First-principles data

Compound, Case, Method, Remark, Result
bare Pt(111), "one impact of a neutral 6.8 eV Xe atom, incident at 45° from the normal, on a line that passes 1.63 Å from Pt at the top and 1.95 Å from Pt at the top, slab at 0 K, depths below the host's highest atom, negative above it", r2SCAN molecular dynamics, "one trajectory, not a mean", ΔE_pot at 132.3 fs 2.69 eV; ΔE_pot at 189.7 fs 1.97 eV; ΔE_pot at 244.4 fs 1.88 eV; ΔE_pot at 298.7 fs 1.66 eV; ΔE_pot at 353.4 fs 1.01 eV; ΔE_pot at 394.4 fs 0.72 eV
fluorinated monoclinic HfO2(-111) with 18.3 × 10¹⁴ F atoms/cm², "one impact of a neutral 5 eV H atom, incident along the normal, aimed at a point 0.1 Å from the highest Hf atom, on a line that passes 0.54 Å from F 1.8 Å above the top and 0.10 Å from Hf at the top, slab at 0 K, depths below the host's highest atom, negative above it", r2SCAN molecular dynamics, "the total energy wasn't well conserved; one trajectory, not a mean", ΔE_pot at 11.8 fs 0.71 eV; ΔE_pot at 14 fs 0.46 eV; ΔE_pot at 21 fs 0.51 eV; ΔE_pot at 27.9 fs 1.43 eV; ΔE_pot at 34.8 fs 0.39 eV; ΔE_pot at 41.4 fs 0.27 eV
"initially bare Si(100), with buckled dimers (p(2×2)), after adding 13.5 F per nm²", "one impact of a neutral 50 eV Ar atom, incident at 75° from the normal, on a line that passes 1.42 Å from F 0.9 Å above the top and 1.69 Å from F 0.3 Å above the top, slab at 0 K, depths below the host's highest atom, negative above it", r2SCAN molecular dynamics, "one trajectory, not a mean", ΔE_pot at 26 fs 0.55 eV; ΔE_pot at 30.2 fs 0.37 eV; ΔE_pot at 40.5 fs 4.16 eV; ΔE_pot at 56.5 fs 1.81 eV; ΔE_pot at 87.4 fs 3.32 eV; ΔE_pot at 118.2 fs 2.84 eV
clean (100) surface of tungsten, "one impact of a neutral 15 eV He atom, θ = 0° from the surface normal, impact parameter b = 1.36 Å (W, top layer) and 1.23 Å (W, depth 1.5 Å), T_slab = 0 K, depth = 0 at the topmost host atom, negative above", r2SCAN molecular dynamics, "one trajectory, not a mean", ΔE_pot at 16.3 fs 8.44 eV; ΔE_pot at 17.7 fs 11.42 eV; ΔE_pot at 27.6 fs 7.30 eV; ΔE_pot at 36.8 fs 1.66 eV; ΔE_pot at 42.1 fs 0.76 eV; ΔE_pot at 49.8 fs 0.79 eV
(0001) facet of a graphite crystal, "one impact of a neutral 5 eV Ar atom, polar angle of incidence 45°, impact parameters of 2.00 Å and 1.01 Å with respect to two first-layer C atoms, surface temperature 0 K, depth counted downward from the top host atom", r2SCAN molecular dynamics, "the total energy wasn't well conserved; one trajectory, not a mean", ΔE_pot at 1.3 fs -0.03 eV; ΔE_pot at 15.6 fs 0.05 eV; ΔE_pot at 28.6 fs 0.42 eV; ΔE_pot at 44.2 fs 1.48 eV; ΔE_pot at 52 fs 1.91 eV; ΔE_pot at 62.4 fs 1.76 eV
H-modified Cu(111) (18.2 H nm⁻² added to the bare surface), "recoil ejection of H from the surface, 2.491 eV primary knock-on atom H in the topmost position, 3 H–Cu bonds to the slab, directed along the normal toward vacuum, 0.66 nm² cell, 0 K, one simulation", r2SCAN molecular dynamics, -, ΔE_pot at 2.55 fs 0.54 eV; ΔE_pot at 5.75 fs 1.54 eV; ΔE_pot at 10.77 fs 2.12 eV; ΔE_pot at 16.95 fs 2.26 eV
clean Si0.5Ge0.5(100)-p(2×2) surface with buckled dimers, "recoil ejection of Si from the surface, kick along the outward normal to the Si atom, which has 2 Si-Ge and 1 Si-Si bonds to the surface and lies 0.90 Å below the highest atom, 1.22 nm² cell at 0 K, one trajectory after a recoil of 6.718 eV", r2SCAN molecular dynamics, -, ΔE_pot at 8.03 fs 0.68 eV; ΔE_pot at 16.8 fs 1.70 eV; ΔE_pot at 24.73 fs 2.21 eV; ΔE_pot at 35.13 fs 3.23 eV; ΔE_pot at 47.83 fs 4.59 eV; ΔE_pot at 65.32 fs 5.45 eV
rearranged form of amorphous SiO2 with OH, "recoil ejection of OH from the surface, T = 0 K, supercell area 1.45 nm², one trajectory following a 7.304 eV outward normal recoil of the whole OH species, with its O atom 0.31 Å deeper than the topmost atom and 1 O–Si bond to the surface", r2SCAN molecular dynamics, a learned potential made the glass, ΔE_pot at 6.19 fs 1.78 eV; ΔE_pot at 13.68 fs 3.77 eV; ΔE_pot at 22.63 fs 5.16 eV; ΔE_pot at 36.13 fs 5.84 eV; ΔE_pot at 54.13 fs 6.14 eV
MoS2 monolayer, "one impact of a neutral 15 eV Ar atom, incident along the normal, aimed at a point 0.1 Å from the highest Mo atom, on a line that passes 1.77 Å from S at the top and 1.80 Å from S at the top, slab at 0 K, depths below the host's highest atom, negative above it", r2SCAN molecular dynamics, "one trajectory, not a mean", ΔE_pot at 1.3 fs -0.02 eV; ΔE_pot at 8.9 fs 0.14 eV; ΔE_pot at 16.7 fs 1.26 eV; ΔE_pot at 25.1 fs 5.31 eV; ΔE_pot at 31.5 fs 9.02 eV; ΔE_pot at 43.4 fs 10.95 eV
"Mo(110), with half a layer of O in threefold hollows (2×1)", "one impact of a neutral 25 eV Ar atom, incident at 90° to the surface plane, undeflected path 0.72 Å from O and 0.97 Å from Mo, respectively 1.1 Å above and 0.1 Å below the highest host atom, depth positive below that atom, target temperature 0 K", r2SCAN molecular dynamics, "one trajectory, not a mean", ΔE_pot at 1.2 fs -0.02 eV; ΔE_pot at 7.1 fs 0.13 eV; ΔE_pot at 13.1 fs 1.59 eV; ΔE_pot at 19.5 fs 6.64 eV; ΔE_pot at 29.1 fs 12.74 eV; ΔE_pot at 36.9 fs 14.12 eV